DFT results

alpha-aluminum oxide, complex formed by Al-site Ca and Al-site C (CaAl–CAl), charge -1, spin 1/2, about C1 symmetry, nucleus: Ca with 6 O at 2.06 to 2.37 Å, part of the defect, 3.18 Å from the atom with the most spin | DD-PBE0 on HSE06 geometries | quadrupole coupling eQVzz/h of ⁴³Ca: -4.32 MHz | net spin on the atom (in its Voronoi cell): 0.003 electrons